Computed values

DFT-PBEsol gives HfPd₂Te₆ (#148) (remark: doubtful: the cell and its end members may not have kept one structure) an energy of mixing from PdTe2 and HfTe2 in the P-3m1 structure of 130.8 meV/atom.